compound  space group  method  E_form [eV atom⁻¹]  lab value
ZnTe  Pmmn  PET-OMAD-S (machine-learned potential)  -0.31  ZnTe (F-43m): formation enthalpy -28.1 kcal/mol, or -0.609 eV/atom (298 K)
CuRb₄CsSb₂  R3̄m  HSE06  -0.41  -